tetragonal Cu3AuCa2Ge4 (P-4m2), neutral point defect Au_Ge (site 1 of 3), 30-atom cell; DFT-LDA; N(E) within ~0.4 eV of EF: 0.392 states/eV per atom